Formula, Symmetry, Case, Theory, Result
half-Heusler ZrPdGe, "F-43m, no. 216", -, PBEsol, hole effective mass (harmonic mean over directions) 0.522 mₑ; arithmetic mean of the Voigt and Reuss shear moduli 59.08 GPa; E_Hill 156.0 GPa; C11 200.0 GPa; C12 117.1 GPa
Ge2BiSbSe5, Cm, -1% uniaxial strain along [100], r2SCAN, softest optical mode frequency at q = 0 (negative if unstable) -73.21 cm-1
ilmenite-type CaSnO3, -, +1% (0001) biaxial strain, r2SCAN, strain energy Es 2.568 meV per atom; average in-plane stress (tensile positive) 3.053 GPa
Ag4NiAu, P4/mmm, on the lattice of Rh4NiAu, HSE06, D(E) averaged from about 0.2 eV below to about 0.2 eV above EF 0.253 states/eV per atom